Calculated properties

When an ordered monolayer of the carboxylic acid C5H10O2 (R-COOH → RCOO* + H*, R = butyl, H* on a surface anion) on bare rutile TiO2(110) (5.23 molecules per nm², 2 per cell) is calculated with r2SCAN+rVV10 on rev-vdW-DF2 geometries (remark: this kind of calculation missed its lab check; sensitive to the slab's thickness; such changes were mostly too negative; not every molecule is bonded to the surface; protons moved, so the layer isn't quite the equation's product), the work function shift relative to the uncoated surface, from the vacuum potential step in the absence of band bending is -2.08 eV.
We ran optB88-vdW on rev-vdW-DF2 geometries on an ordered monolayer of the amine C12H27N (R-NH2 → RNH2*, R = dodecyl) on unmodified rhodium (111) (5.36 molecules/nm², 1 per cell) (remark: this kind of calculation missed its lab check; such changes were mostly too negative; noisy by about 0.05 eV) and found that its work-function modification Δϕ due to the coating is -3.36 eV.
We ran BEEF-vdW on rev-vdW-DF2 geometries on an ordered monolayer of the aminosilane C8H21NSi (O-H* + R-SiMe2(NMe2) → O-SiMe2R* + HNMe2, R = butyl) on 4H-SiC(0001), with one OH on each top Si atom (2.04 molecules/nm², 1 per cell) (remark: this kind of calculation missed its lab check; on the hexagonally stacked one of this polytype's two terraces; such changes were mostly too negative; the uncoated slab has two close forms, which differ in work function) and found that its work function shift relative to the uncoated surface, from the vacuum potential step in the absence of band bending is 0.05 eV.
We ran r2SCAN+rVV10 on rev-vdW-DF2 geometries on an ordered monolayer of the thiol C6HF5S (R-SH → RS* + H*, R = pentafluorophenyl, H* on a surface anion) on bare (001) surface of the monoclinic polymorph of WO₃ (1.84 molecules/nm², 1 per cell) (remark: this kind of calculation missed its lab check; such changes were mostly too negative; protons moved, so the layer isn't quite the equation's product) and found that its work function shift relative to the uncoated surface, from the vacuum potential step in the absence of band bending is -0.42 eV.
When an ordered monolayer of the amine C8H19N (R-NH2 → RNH2*, R = octyl) on bare RuO2(110) (2.55 molecules per nm², 1 per cell) is calculated with optB88-vdW on rev-vdW-DF2 geometries (remark: this kind of calculation missed its lab check; r2SCAN+rVV10's magnetism here may be an artefact; such changes were mostly too negative; noisy by about 0.05 eV; without spin, though the layer may be magnetic), the work-function modification Δϕ due to the coating is -1.77 eV.
We ran rev-vdW-DF2 on an ordered monolayer of the amine C10H6F17N (R-NH2 → RNH2*, R = 1H,1H,2H,2H-perfluorodecyl) on unmodified aluminum (111) (2.42 molecules/nm², 1 per cell) (remark: this kind of calculation missed its lab check; such changes were mostly too negative; a thicker slab binds a little more weakly) and found that its work-function modification Δϕ due to the coating is -1.18 eV.
We ran BEEF-vdW on rev-vdW-DF2 geometries on an ordered monolayer of the phosphonic acid C6H6F9O3P (R-PO(OH)2 → RPO3H* + ½ H2, R = 1H,1H,2H,2H-perfluorohexyl) on bare Ag(111) (2.32 molecules per nm², 1 per cell) (remark: this kind of calculation missed its lab check; such changes were mostly too negative) and found that its work-function modification Δϕ due to the coating is 0.89 eV.
We ran rev-vdW-DF2 on an ordered monolayer of the thiol C10H5F17S (R-SH → RS* + ½ H2, R = 1H,1H,2H,2H-perfluorodecyl) on unmodified nickel (111) (2.4 molecules/nm², 1 per cell) (remark: this kind of calculation missed its lab check; such changes were mostly too negative) and found that its work-function modification Δϕ due to the coating is -0.34 eV.
When an ordered monolayer of the thiol C6HF5S (R-SH → RS* + ½ H2, R = pentafluorophenyl) on clean NiAl(110) surface (3.46 molecules/nm², 2 per cell) is calculated with optB88-vdW on rev-vdW-DF2 geometries (remark: this kind of calculation missed its lab check; such changes were mostly too negative; noisy by about 0.05 eV), the work-function modification Δϕ due to the coating is 0.33 eV.
We ran optB88-vdW on rev-vdW-DF2 geometries on an ordered monolayer of the alcohol C10H5F17O (R-OH → RO* + H*, R = 1H,1H,2H,2H-perfluorodecyl, H* on a surface anion) on bare MgO(100) (3.79 molecules per nm², 2 per cell) (remark: this kind of calculation missed its lab check; such changes were mostly too negative; protons moved, so the layer isn't quite the equation's product) and found that its work function shift relative to the uncoated surface, from the vacuum potential step in the absence of band bending is 1.21 eV.
We ran r2SCAN+rVV10 on rev-vdW-DF2 geometries on an ordered monolayer of the alcohol C18H38O (R-OH → RO* + H*, R = octadecyl, H* on a surface anion) on adsorbate-free rutile-type GeO₂(110) (2.8 molecules/nm², 1 per cell) (remark: this kind of calculation missed its lab check; sensitive to the slab's thickness; such changes were mostly too negative) and found that its work function shift relative to the uncoated surface, from the vacuum potential step in the absence of band bending is -1.50 eV.
When an ordered monolayer of the alcohol C10H5F17O (R-OH → RO* + ½ H2, R = 1H,1H,2H,2H-perfluorodecyl) on unmodified tantalum (110) (3.26 molecules/nm², 1 per cell) is calculated with rev-vdW-DF2 (remark: this kind of calculation missed its lab check; such changes were mostly too negative), the work-function modification Δϕ due to the coating is -0.01 eV.